Computed values

Task: estimate the r2SCAN result for Sc4Ni2PdAg (R-3m).
Answer: N_3d(E_F) of Sc in states/(eV·Sc atom) 0.63, N_3d(E_F) of Ni in states/(eV·Ni atom) 0.44, N_4d(E_F) of Pd in states/(eV·Pd atom) 0.19 and N_4d(E_F) of Ag in states/(eV·Ag atom) 0.059

Task: estimate the r2SCAN result for MnPt2Zn2 (Cmmm).
Answer: N_3d(E_F) of Mn in states/(eV·Mn atom) 0.31, N_5d(E_F) of Pt in states/(eV·Pt atom) 0.18 and N_3d(E_F) of Zn in states/(eV·Zn atom) 0.006